Simulation summary

InGaZnO4 in P2/m, W on In's site next to a vacancy of Zn, Ga and Zn ordered in rows, charge 0, spin 1/2, on the In site with 6 O at a mean 2.19 Å, about C1 symmetry, nucleus: In with 6 O at 2.15 to 2.22 Å, 3.32 Å from the atom with the most spin | DD-PBE0 on HSE06 geometries (remark: sensitive to the k-mesh; rough, as it's sensitive to the k-mesh; the isotropic part lacks core polarization) | isotropic ¹¹⁵In hyperfine coupling a 192 MHz | axial ¹¹⁵In hyperfine coupling b (A∥ = a + 2b) 2.74 MHz
RuF* → Ru* + F* step on the mixed Al–Ru-terminated RuAl(110) slab | rev-vdW-DF2 (remark: this method missed its lab check; the saddle has no imaginary mode on a rigid slab) | activation barrier from the adsorbed reactant 0.42 eV
the reaction SiHCl3* → SiCl3* + H* on Si-terminated tetragonal MoSi2(112) precovered with 2.4 (CH3)3CN per nm², 1.65 nm² cell | r2SCAN+rVV10//rev-vdW-DF2 (remark: the same calculation in rev-vdW-DF2 missed its lab check on clean surfaces' barriers; the barrier may be too low, as DFT didn't follow the whole path) | activation barrier from the adsorbed reactant 0.71 eV | energy of the transition state relative to the gas-phase reactant 0.34 eV
hydrogen-passivated Ge(100)-2×1 surface with a single H on every dimer atom, C atom (in C6H18N3Zr; bonded to 3 H and N; one of 6 alike) of the adsorbed product of the step Ge-H* + Zr(NMe2)4 → Ge-Zr(NMe2)3* + HNMe2, coverage 0.78 per nm² | PBEsol ΔSCF on r2SCAN+rVV10 geometries (remark: not checked against measurements; the product may have lower forms) | core-level C 1s binding-energy shift (relative to C bonded to 3 H and N in gaseous Zr(NMe2)4, a mean over 8 such atoms) 0.02 eV
alpha-quartz SiO₂ in P3₂21, complex of Ge incorporated on the Si sublattice and an interstitial K atom (Ge_Si–Kᵢ), charge 0, spin 1/2, about C1 symmetry, nucleus: K with 8 O at 2.43 to 2.88 Å, part of the defect, 3.09 Å from the atom with the most spin | DD-PBE0 on HSE06 geometries (remark: this charge is never the stable one; the isotropic part lacks core polarization) | isotropic ³⁹K hyperfine coupling a 0.62 MHz | axial ³⁹K hyperfine coupling b (A∥ = a + 2b) 0.09 MHz
monoclinic HfO₂ in P2₁/c, complex of N incorporated on the O sublattice and Zr incorporated on the Hf sublattice (NO–ZrHf), charge 0, spin 1/2, on the O site with 3 Hf at a mean 2.08 Å, about C1 symmetry, nucleus: Zr with 6 O at 2.04 to 2.25 Å and 1 N at 2.19 Å, part of the defect, 2.19 Å from the atom with the most spin | HSE06 (remark: this charge is never the stable one; the isotropic part is numerically unsure by about 3 MHz; the isotropic part lacks core polarization) | isotropic ⁹¹Zr hyperfine coupling a 10.0 MHz
fluorinated rutile SnO₂(110) surface with F coverage of 9.3 nm⁻², reaction Sn* + 4 F* + 4 Si(CH3)3(OCH3)(g) → Sn vacancy + Sn(OCH3)4(g) + 4 SiF(CH3)3(g) at a top Sn atom (originally bonded to 5 O and 1 F), 1.29 nm² cell | HSE06-D3(BJ)//r2SCAN+rVV10 (remark: r2SCAN+rVV10 missed its lab check on which materials etch; sensitive to the slab's thickness) | overall reaction energy per atom removed 4.83 eV
diffusion of the pair of substitutional Cl and a vacancy on Si sites along the Σ5 (210)[001] symmetric tilt grain boundary in fluorite NiSi2 | PBEsol (remark: not checked against measurements) | migration barrier (along [001]) 2.18 eV | migration barrier (along [1-20]) 2.18 eV | migration barrier in the easiest direction minus the bulk's 0.57 eV | migration barrier in the easiest direction minus the bulk's, plus the segregation energy -0.64 eV
reaction Ti(N(CH3)2)2Cl2* → Ti(N(CH3)2)2Cl* + Cl* on Si-terminated C54-TiSi2(111) precovered with 17.6 Ti per nm², 1.36 nm² cell | harmonic transition-state theory on r2SCAN+rVV10//rev-vdW-DF2 (remark: the same calculation in rev-vdW-DF2 missed its lab check on clean surfaces' barriers; the program warned about an electronic state; may be too fast, as any rise to the separated fragments isn't counted) | log10 of the reaction probability per collision from the gas (300 °C) 0.0
rearranged form of bare β-Si3N4(0001), one impact of a neutral 35 eV Ar atom, incident along the normal, aimed at a point 0.1 Å from the middle of the widest gap between the top atoms, on a line that passes 0.24 Å from N 1.7 Å below the top and 1.54 Å from Si 1.9 Å below the top, slab at 0 K, depths below the host's highest atom, negative above it | r2SCAN molecular dynamics (remark: one trajectory, not a mean) | kinetic energy of the slab (at 48.2 fs) 9.83 eV | kinetic energy of the slab (at 90 fs) 5.00 eV | kinetic energy of the slab (at 162.4 fs) 7.45 eV | kinetic energy of the slab (at 184.4 fs) 8.71 eV | kinetic energy of the slab (at 200.2 fs) 8.25 eV | kinetic energy of the slab (at 229.6 fs) 6.40 eV
wurtzite GaN, complex of Mn incorporated on the Ga sublattice and an interstitial Li atom (Mn_Ga–Liᵢ), charge 0, spin 5/2, about Cs symmetry, nucleus: Ga with 4 N at 1.91 to 1.97 Å, 3.04 Å from the atom with the most spin | PBEsol on HSE06 geometries (remark: the sign means little, as η is near 1) | quadrupole coupling eQVzz/h of ⁶⁹Ga -5.95 MHz
polar orthorhombic (Pca21) HfO2 with uncompensated vacancies on 3.12% of the O sites, (111) film at +2% biaxial strain, Hf32O62 cell, uniform polarization reversal with the polar and spacer layers swapping roles | r2SCAN+rVV10 (remark: this method missed its lab check; another path to the same state is lower; real films switch at far lower fields) | intrinsic coercive field from the path's steepest slope (forward) 16.1 MV/cm | intrinsic coercive field from the path's steepest slope (backward) 13.2 MV/cm
Zr-Al compound ZrAl₃ in I4/mmm, (101) cleavage, D023 structure, with a stepped cut in a cell of 8.00 × 9.06 Å at 77° | r2SCAN (remark: not checked against measurements) | relaxed work of separation (both faces together, for the lowest structure found in r2SCAN) 3.60 J/m²
isolated Sb adatom on Rh(111) at an A step (square microfacet) | transition-state theory on r2SCAN+rVV10 with PBEsol's prefactor (remark: this method missed its lab check on barriers; the slab's magnetism may be an artefact; the prefactor is assumed, and may be tenfold off) | rate per path of descending the step by exchange (25 °C) 80 s⁻¹ | rate per path of descending the step by exchange (100 °C) 9800 s⁻¹ | rate per path of descending the step by exchange (250 °C) 2.4e+06 s⁻¹ | rate per path of descending the step by exchange (400 °C) 4.9e+07 s⁻¹
wurtzite AlN in P6₃mc, complex of C incorporated on the N sublattice and Sc incorporated on the Al sublattice (CN–ScAl), charge 0, spin 1/2, about C3v symmetry, nucleus: N with 4 Al at 1.88 to 1.90 Å, 2.93 Å from the atom with the most spin, mean of 3 alike | HSE06 | principal ¹⁴N hyperfine value (smallest in size) 3.66 MHz | principal ¹⁴N hyperfine value (middle in size) 3.73 MHz | principal ¹⁴N hyperfine value (largest in size) 11.1 MHz | core-polarization part of the isotropic ¹⁴N hyperfine coupling -2.29 MHz
(2×1)-reconstructed Si₀.₅Ge₀.₅(100) surface with each dimer atom capped by a single H, band of the rock of CH3 bonded to C (mixed with the rock of CH2 bonded to C and N; one mode per cell) at the reacting site after the step Si-H* + Hf(NEtMe)4 → Si-Hf(NEtMe)3* + HNEtMe, 1.2 nm² cell | PBEsol (remark: not checked against measurements; one random arrangement of the alloy; the product may have lower forms) | infrared intensity (per cell, field normal to the surface) 0.7 km/mol